formula; symmetry; case; functional; remark; result
Mg3In3Si2; Pm; -; PET-MAD-S 1.6 (machine-learned potential); -; heat of formation 0.1 eV atom⁻¹
PbSiSnGe; Pm; (2,2) superlattice; TPSS; -; electronic density of states near the Fermi level (within about 0.4 eV) 0.190 states/eV per atom
HfSn3Se4S4; R-3m; (2,2) superlattice; MACE-MPA-0 (machine-learned potential); -; volume per atom 26 Å^3/atom
Bi2AlRuO6; R3; (2,2) superlattice; GGA-PBE; -; heat of formation -1.5 eV atom⁻¹
vacancy-ordered double perovskite Cs2SnCl6; Fm-3m; -; MS2; doubtful: it includes the strain energy of another functional's geometry; heat of formation -1.7 eV atom⁻¹
Ir2Ni2GeSi3; Pm; -; PET-OMat-S (machine-learned potential); -; "G_VRH 79.12 GPa; Young's modulus (Voigt–Reuss–Hill average) 206.8 GPa; highest Gamma-point phonon wavenumber of the calculated cell 410.9 cm^-1"
ordered Sn0.25Ge0.75; Pmn2_1; -; GFN1-xTB (tight binding); -; volume per atom 26 Å^3/atom
fluorite CeO2; -; -; GGA-PBEsol; -; directional harmonic mean hole mass ⟨1/mh*⟩⁻¹ 1.358 mₑ
Rb2Li2SeS; P4mm; (1,1) superlattice; PET-OMat-S (machine-learned potential); -; heat of formation -1.2 eV atom⁻¹
TaAg; P4/nmm; -; GGA-PBEsol; -; "mass density 13.89 g/cm3; mean nearest-neighbour distance 2.776 Å; lattice parameter along the a axis 3.382 Å; lattice parameter c 6.037 Å; mean interatomic distance between tantalum and its 10 nearest neighbouring atoms 2.867 Å"
FeW; Pm-3m; 1 + 1 superlattice; GGA-PBEsol; -; "Young's modulus (Voigt–Reuss–Hill average) 174.1 GPa; Poisson's ratio (Hill) 0.395"
PdPtNi2Ge4; Pm; (1,1) superlattice; GGA-PBEsol; -; electronic density of states near the Fermi level (within about 0.4 eV) 0.325 states/eV per atom